First-principles data

monoclinic Cr1 O8 Sb1 V2 (C2/m) | r²SCAN+U | theoretical density: 5.42 g cm⁻³ | ΔE vs. competing phases: 11 meV atom⁻¹
CeU2O7 (Cm) | r²SCAN+U | theoretical density: 9.69 g cm⁻³ | ΔE vs. competing phases: 125 meV atom⁻¹
tetragonal Be1 I4 Mg1 (I41/a) | r²SCAN+rVV10 | theoretical density: 4.18 g cm⁻³ | ΔE vs. competing phases: 53 meV atom⁻¹ | atomization energy per atom: 2.80 eV atom⁻¹
tetragonal Co1 Nb1 Pt2 (I4/mmm) | r²SCAN+rVV10 | theoretical density: 15.42 g cm⁻³ | ΔE vs. competing phases: 28 meV atom⁻¹ | atomization energy per atom: 6.55 eV atom⁻¹ | density of states at the Fermi level: 0.34 per eV per atom
orthorhombic Au1 Cu1 I2 (Cmme) | r²SCAN+D3 | theoretical density: 7.33 g cm⁻³ | ΔE vs. competing phases: 12 meV atom⁻¹
monoclinic Be1 Ge1 O4 Sr1 (Cc) | DFT (r2SCAN) | theoretical density: 4.35 g cm⁻³ | ΔE vs. competing phases: 21 meV atom⁻¹ | atomization energy per atom: 5.61 eV atom⁻¹
cubic Ga6 Ir6 Y5 (Im-3m), spin-paired calculation | DFT (r2SCAN) | theoretical density: 10.47 g cm⁻³ | atomization energy per atom: 5.46 eV atom⁻¹ | density of states at the Fermi level: 0.73 per eV per atom
Cu3S2 (P-1) | DFT (r2SCAN) | theoretical density: 5.61 g cm⁻³ | ΔE vs. competing phases: 74 meV atom⁻¹ | atomization energy per atom: 3.71 eV atom⁻¹ | density of states at the Fermi level: 0.52 per eV per atom